Computed values

| Compound | Symmetry | Method | Result |
|---|---|---|---|
| monoclinic La₄SbTe₂S | P2/m, monoclinic | r2SCAN+rVV10 | electronic density of states N(E_F) with SO coupling 0.49 per eV per atom |
| Sc4RuIr2Sn | R-3m | r2SCAN meta-GGA | electronic density of states N(E_F) with SO coupling 0.29 per eV per atom |
| monoclinic Ca₃Ga₂Sn₄ | C2/m, monoclinic | r2SCAN meta-GGA | electronic density of states N(E_F) with SO coupling 0.37 per eV per atom |
| orthorhombic NiAu₅ | Cmmm, orthorhombic | r2SCAN meta-GGA | electronic density of states N(E_F) with SO coupling 0.43 per eV per atom |
| orthorhombic Ti₁₁Ir₄Ga₉ | Cmmm, orthorhombic | r2SCAN meta-GGA | electronic density of states N(E_F) with SO coupling 0.38 per eV per atom |
| CoNiIr | C2/m | r2SCAN meta-GGA | electronic density of states N(E_F) with SO coupling 1.03 per eV per atom; cohesion energy calculated with SO coupling 5.16 eV per atom |
| orthorhombic HfTi₂ | Cmcm, orthorhombic | r2SCAN meta-GGA | electronic density of states N(E_F) with SO coupling 0.88 per eV per atom; cohesion energy calculated with SO coupling 5.07 eV per atom |
| orthorhombic Sr₂Pd₄Sn₃ | Cmce, orthorhombic | r2SCAN meta-GGA | electronic density of states N(E_F) with SO coupling 0.43 per eV per atom |